pristine p(2×2) Si(100) with tilted dimers versus an amorphous Al₂O₃ surface with a coverage of 7.2 OH per nm², initial uptake of (tert-butyl)phosphine with no inhibitor, precursor at 10 Pa
functional: transition-state theory on r2SCAN+rVV10 (no better than guessing on published processes)
remark: this method missed its lab check on sticking probabilities; first steps on ideal surfaces, not a film's selectivity; one patch of a glass that a learned potential made; the limits are for a further step that takes 1 s or no time; the slab has a lower form; this approach missed its lab check on selectivity; uptake on Al2O3 may be too low; uptake on bare Si may be too low
lower-limit uptake-rate ratio of bare silicon to Al₂O₃ at 400 °C (log10 scale): 9.9
lower-limit uptake-rate ratio of bare silicon to Al₂O₃ at 500 °C (log10 scale): 7.0
lower-limit uptake-rate ratio of bare silicon to Al₂O₃ at 600 °C (log10 scale): 5.4
upper bound on log10 of the ratio of the uptake rate on bare Si to that on Al₂O₃ at 400 °C: 16.7
upper bound on log10 of the ratio of the uptake rate on bare Si to that on Al₂O₃ at 500 °C: 15.7
upper bound on log10 of the ratio of the uptake rate on bare Si to that on Al₂O₃ at 600 °C: 14.4